Simulation summary

Task: estimate the LDA result for hexagonal B5 Ga1 N3 P3 [#187] (pressurized to 1.5 GPa).
Answer: hole effective mass (harmonic mean over directions) 0.179 m_0